DFT results

pristine cobalt (0001) substrate, surface Co atom (bonded to H and 9 Co; level with the adsorbate-free surface's top heavy atom; one of 6 alike) beside the adsorbed product of the step SiH2* → SiH* + H* (earlier: SiH4 dissociates at its bond to H, then the fragment gives H to the face), coverage 1.19 per nm² by r²SCAN+rVV10 (remark: the product may have lower forms) -> internuclear distance of the cobalt-hydrogen bond 1.78 Å, shortest Co–Co bond 2.40 Å, longest Co–Co bond length 2.48 Å